{"compound": "O vacancy close to the interface between SiO2 and 4H-SiC(11-20)", "system": "at a depth of 4.9 Å in amorphous SiO2 from interface 1, 2-fold coordinated by Si", "method": "TASK", "remark": "one site in one model; a metastable level in HSE06; not converged with the cell's size; the same calculation in HSE06 missed its lab check", "+2/+1 trap level above the valence band edge of 4H-SiC [eV]": 2.21}